Simulation summary

| compound | system | method | remark | initial-state ΔBE(O 1s) vs. the O mean in the defect-free film [eV] | O 1s BE shift (initial state only, same atom, defective minus pristine) [eV] |
|---|---|---|---|---|---|
| amorphous InGaZnO4 generated with a cooling rate of 3 K/ps | O atom (bonded to 3 In and 1 Zn; 3.33 Å from the defect) at an O vacancy (charge +2; the missing O was bonded to 2 In and 1 Zn; nearest metals In at 2.2 Å, Zn at 2.5 Å, Ga at 2.9 Å, In at 3.4 Å and Zn at 3.5 Å) | r2SCAN | not checked against measurements; a learned potential made the glass; without the cell's charged background, about 0.2 eV higher per unit of positive charge; with the core hole its sign may differ | -0.09 | 0.25 |